At the r2SCAN+rVV10 level, Ru(EtCp)2 adsorbed on bare Si0.5Ge0.5(100), with buckled dimers (p(2×2)) (associative (non-dissociative) adsorption at 0.82 nm⁻²) (remark: partly dissociated, with a bond stretched by over 18%; one random arrangement of the alloy) shows a distortion energy of the adsorbate, E_dist,ads of 6.08 eV, an interaction energy of the strained adsorbate and surface in the distortion/interaction analysis of -8.73 eV and a nonlocal vdW term of the adsorption energy of -0.87 eV.